First-principles data

Crystal & Space group & System & Method & Remark & Result \\
\hline
WZnAl2 & I-4m2 & Zr(W), 1-in-9 replacement & PET-OMAD-S (machine-learned potential) & - & substitutional energy -0.7 eV \\
BaMg2S3 & Immm & (010) facet, 12.9 Å thick film & HSE06 & - & calculated band-gap energy 2.8 eV \\
Zr2TaWC4 & P2/m & neutral Va(C) (next to 1 Ta, 2 W and 3 Zr), cell size N_atoms = 32 & r2SCAN+SOC & - & mean density of states in a window of roughly ±0.4 eV centred on E_F 0.256 states/eV per atom \\
Li2HfBr6 & P-31m & 2D sheet, 1-layer slab & TM & doubtful: it includes the strain energy of another functional's geometry & ΔE_f -1.7 eV per atom \\
Sr2Cu2HfSe5 & C2/m & - & r2SCAN+SOC & doubtful: it includes the strain energy of another functional's geometry & ΔE_f -1.5 eV per atom \\
Zr4InC2S & P-6m2 & (11-20) facet, 5.0 Å thick film & HISS & doubtful: it includes the strain energy of another functional's geometry & γ_surf 2.3 J/m^2 \\
CaPd4Al6 & P-6m2 & Pt(Pd) (9-fold site), 1-in-12 replacement & WC & doubtful: it includes the strain energy of another functional's geometry & substitutional energy -0.7 eV \\
YScTa2N4O2 & Cm & - & HSE06 & doubtful: it includes the strain energy of another functional's geometry & ΔE_mix vs. Ima2 YTaN2O and Ima2 ScTaN2O 3.725 meV atom⁻¹ \\
ordered SnS0.4Se1.6 & C2/m & 2D sheet, 1-layer slab & r2SCAN+D3(BJ) & - & E_vac − E_CBM 5.2 eV \\
sudovikovite (platinum(IV) selenide) & - & Zr(Pt), 1-in-9 replacement & MS1 & - & mean density of states in a window of roughly ±0.4 eV centred on E_F 0.198 states/eV per atom \\
La2AuP2O & C2/m & (110) surface, 4.0 Å film & r²SCAN & - & γ_surf 0.9 J/m^2 \\
caesium calcium iodide (CsCaI3) & R-3c & (10-10) facet, 5.0 Å thick film & HSE06 & - & E_vac − E_CBM 2.1 eV \\